DFT results

Calculations on Ca-doped monoclinic Hf$_{0.5}$Zr$_{0.5}$O$_2$ (P21/c) with Ca on 3.12% of cation sites and charge-compensating vacancies on 1.56% of O sites (ε$_{xx}$ = ε$_{yy}$ = +3% referred to the polar phase's (001) plane, this phase's own lowest-energy orientation, one SQS realization, Zr$_{16}$Hf$_{15}$CaO$_{63}$) with HSE06 on r²SCAN+rVV10 geometries (remark: not checked against measurements) yield a highest filled level relative to the polar Pca21 film's (aligned at the anions) of 0.00 eV and a lowest empty level relative to the polar Pca21 film's (aligned at the anions) of 0.34 eV.